GGA-PBEsol predicts that MnFe3Si4 [R3] (+1.6% biaxial (0001) strain at constant perpendicular cell length) (remark: doubtful: the smearing may have much effect on the result) has a largest spin moment on one atom of 0.585 μB.
HSE predicts that Sr2CuNiO3Se [P4/nmm] has a largest spin moment on one atom of 1.258 μB.
optB86b-vdW+U predicts that LaCmBr3Cl3 [P-6] (uniaxial [11-20] strain of +3%) has a largest spin moment on one atom of 6.882 μB.
GGA-PBEsol predicts that NaCuMnSe2 [Cm] (+1.6% biaxial (001) strain at constant perpendicular cell length) has a largest spin moment on one atom of 3.858 μB, an energy relative to the unstrained cell of 3.511 meV/atom and a mean in-plane stress, positive in tension of 1.781 GPa.